First-principles data

| Formula | Symmetry | Theory | Vacuum level offset ΔE_vac between the two sides of an isolated layer [eV] |
|---|---|---|---|
| Ge4TeS3 | P-1 | r²SCAN+D4 | 0.06 |